## As$_2$CaCd$_2$ [P$\bar{3}$m1]
DFT-r2SCAN results
K$_0$: 56 GPa